Calculated properties

| Compound | Space group | Method | net magnetic moment μ [μ_B/atom] |
|---|---|---|---|
| V$_4$Ta$_2$O$_{15}$ | P4/n, #85 | DFT (r2SCAN) | 0.0 |
| CuLi$_3$Cs$_2$Te$_3$ | C2/m, #12 | HSE06+D3 | 0.0 |
| Pt$_7$IrMo | Fmm2, #42 | DFT (r2SCAN) | 0.0 |
| WReB4 | Pmma | DFT (r2SCAN) | 0.0 |
| Sn$_2$La$_4$NF | Pmn2$_1$, #31 | DFT (r2SCAN) | 0.0 |
| Cs$_2$BeAlTiO$_8$As | P2$_1$, #4 | DFT (r2SCAN) | 0.0 |
| RbLi2Bi2SbSe3S3 | C2/m | r²SCAN+rVV10 | 0.0 |
| CaBaRbTeO$_5$F | P4/nmm, #129 | DFT (r2SCAN) | 0.0 |